Simulation summary

(101) surface of α-cristobalite SiO<sub>2</sub> with 4.9 Q³ silanols/nm², band of the rock of CH3 bonded to N (mixed with the antisymmetric N-C stretch of CH3 bonded to N; the 3rd highest in wavenumber of 3 such; one mode per cell) at the reacting site after the step Zn-O-H* + Hf(NMe2)4 → Zn-O-Hf(NMe2)3* + HNMe2 (earlier: ZnMe2 binds at O-H and loses Me as CH4, then H2O replaces the grafted group's Me with OH, releasing CH4), simulation cell of 1.6 nm²; DFT (PBEsol) (remark: not checked against measurements; the product may have lower forms; rough, from few k-points); in-plane infrared intensity I<sub>x</sub> + I<sub>y</sub> per cell 14 km/mol